First-principles data

Crystal; System; Functional; Remark; Result
CH3CH2CH2CH2* → CH3CH2CH2CH* + H* on Co/Si-terminated CoSi(100); -; rev-vdW-DF2; -; "C-H distance in the transition state (breaking bond) 1.80 Å; magnitude of the transition state's imaginary frequency (rigid slab) 488 cm-1; net Bader charge on the adsorbate in the transition state -0.83 e; zero-point correction to the forward barrier -0.10 eV"
reaction Sc(Me-amd)Cp2* → Sc(CH3NC(CH3)NCH2)Cp2* + H* on Al/Sc-terminated Al3Sc(111); Me-amd: N,N'-dimethylacetamidinate; rev-vdW-DF2; -; "C-H distance in the transition state (breaking bond) 1.87 Å; magnitude of the transition state's imaginary frequency (rigid slab) 601 cm-1; net Bader charge on the adsorbate in the transition state -0.47 e; zero-point correction to the forward barrier -0.22 eV"
reaction Rh(acac)(CO)2* → Rh(CH3C(O)CHC(CH2)O)(CO)2* + H* on Rh(111) precovered with 23.5 B per nm²; 1.57 nm² cell, acac: acetylacetonate; rev-vdW-DF2; "the layer has a lower arrangement that the search missed; the barrier may be too high, as the path starts above the reactants' lowest state; the surface itself rearranges; the search may have missed a lower arrangement of the layer"; "C-H distance in the transition state (breaking bond) 1.75 Å; magnitude of the transition state's imaginary frequency (rigid slab) 696 cm-1; net Bader charge on the adsorbate in the transition state -3.04 e; zero-point correction to the forward barrier -0.13 eV"
*CH3CNHCH → *CH3CNHC + *H over Ru(0001); -; rev-vdW-DF2; -; "C-H distance in the transition state (breaking bond) 1.55 Å; magnitude of the transition state's imaginary frequency (rigid slab) 834 cm-1; net Bader charge on the adsorbate in the transition state -0.60 e; zero-point correction to the forward barrier -0.17 eV"
CH3N(CH3)CH2CH2NCH3* → CH3NCH2CHN(CH3)CH3* + H* on Ni/Si-terminated NiSi(111); -; rev-vdW-DF2; -; "C-H distance in the transition state (breaking bond) 1.58 Å; magnitude of the transition state's imaginary frequency (rigid slab) 1008 cm-1; net Bader charge on the adsorbate in the transition state -0.96 e; zero-point correction to the forward barrier -0.16 eV"
*CH3NC(CH3)NCH2O → *CH3NC(CH3)NCHO + *H over Cu(111); -; rev-vdW-DF2; -; "C-H distance in the transition state (breaking bond) 1.58 Å; magnitude of the transition state's imaginary frequency (rigid slab) 858 cm-1; net Bader charge on the adsorbate in the transition state -0.88 e; zero-point correction to the forward barrier -0.16 eV"
*C2H2 → *CHC + *H over Mo(110); -; rev-vdW-DF2; -; "C-H distance in the transition state (breaking bond) 1.69 Å; magnitude of the transition state's imaginary frequency (rigid slab) 1006 cm-1; net Bader charge on the adsorbate in the transition state -1.33 e; zero-point correction to the forward barrier -0.17 eV"
*CH3NH → *CH2NH + *H on NiSi2(111) (Si-terminated); -; rev-vdW-DF2; -; "C-H distance in the transition state (breaking bond) 1.93 Å; magnitude of the transition state's imaginary frequency (rigid slab) 300 cm-1; net Bader charge on the adsorbate in the transition state -0.84 e; zero-point correction to the forward barrier -0.13 eV"
the reaction MoCp2* → Mo(cyclo[CCHCHCHCH])(Cp)* + H* on Si-terminated tetragonal MoSi2(112); -; rev-vdW-DF2; the barrier may be too low, as DFT didn't follow the whole path; "C-H distance in the transition state (breaking bond) 1.62 Å; magnitude of the transition state's imaginary frequency (rigid slab) 719 cm-1; net Bader charge on the adsorbate in the transition state -1.47 e; zero-point correction to the forward barrier -0.19 eV"
CH3CCC(CH3)O(a) → CH3C(O)CCCH2(a) + H(a) on the (110) face of CsCl-prototype RuSi terminated by both Ru and Si; -; rev-vdW-DF2; -; "C-H distance in the transition state (breaking bond) 1.66 Å; magnitude of the transition state's imaginary frequency (rigid slab) 716 cm-1; net Bader charge on the adsorbate in the transition state -1.67 e; zero-point correction to the forward barrier -0.13 eV"
CH3CCCCH3* → CH3CCCCH2* + H* on Co/Si-terminated CoSi2(110); -; rev-vdW-DF2; -; "C-H distance in the transition state (breaking bond) 1.56 Å; magnitude of the transition state's imaginary frequency (rigid slab) 815 cm-1; net Bader charge on the adsorbate in the transition state -2.09 e; zero-point correction to the forward barrier -0.13 eV"
surface reaction C2H4* + O* ⟶ CH2CH* + OH* on the Ni(111) slab; -; rev-vdW-DF2; -; "C-H distance in the transition state (breaking bond) 1.44 Å; H-O distance in the transition state (forming bond) 1.26 Å; magnitude of the transition state's imaginary frequency (rigid slab) 1580 cm-1; net Bader charge on the adsorbate in the transition state -0.99 e; zero-point correction to the forward barrier -0.15 eV"